Computed values

With rev-vdW-DF2, we obtain for (CH3)3CNH2 adsorbed on CH2CHCHCH2-precovered Mo(110) with 1.8 CH2CHCHCH2 per nm² (1.12 nm² cell) (remark: the layer has a lower arrangement that the search missed) a minimum adsorbate–surface N–Mo distance of 2.33 Å, a max. C-C bond length (adsorbate) of 1.54 Å and a C-N bond length of the adsorbed species of 1.50 Å.